DFT results

rhombohedral LaAlO3 (R-3c), N on O's site next to Si on Al's site, in its lowest form at each charge by DD-r2SCAN (remark: not checked against measurements) => trap level E<sub>t</sub> − E<sub>v</sub> (4+/+) 1.53 eV